compound	space group	case	functional	density of states within about 0.4 eV of the Fermi energy [states/eV per atom]
yttrium tetraboride	P4/mbm, #127	substitutional Ta impurity at the Y site (Ta_Y), 1 of 8 replaced	r2SCAN	0.125